Calculated properties

At the r2SCAN+rVV10 level, a free-standing ZrO2 slab (parent phase: polar orthorhombic Pca21, orientation: (111), cation layers: 3) (polar axis c, with 4 H2O taken up on each face and 1 × (H⁺ taken off on the positive face and H⁺ added on the negative face) per 46 Å² cell) (remark: not checked against measurements; some molecules are loosely bound and turn easily; sensitive to the arrangement of H; the k-mesh can miss a band edge) shows a bulk-based EA of the positively polarized surface of 1.74 eV and an electron affinity χ of the negatively poled surface, referenced to the bulk conduction band minimum of 1.14 eV.

At the r2SCAN+rVV10 level, a free-standing (110) slab of tetragonal (P42/nmc) Hf0.5Zr0.5O2 with 6 cation layers (indexed on a 3.6 × 3.6 × 5.2 Å cell, Hf and Zr in alternate planes, at -1.5% biaxial strain, bare) (remark: not checked against measurements; it may have no barrier to the lower form; only metastable; the k-mesh can miss a band edge) shows an electron affinity from the bulk CBM, averaged over both surfaces of 3.52 eV.

At the one-shot HSE06 on r2SCAN+rVV10 orbitals and geometries level, a free-standing HfO2 slab (parent phase: polar orthorhombic Pca21, orientation: (010), cation layers: 2) (polar axis c, with 2 H2O taken up on each face per 26 Å² cell) (remark: not checked against measurements; sensitive to the arrangement of H; the k-mesh can miss a band edge) shows an electron affinity from the bulk CBM, averaged over both surfaces of 1.52 eV.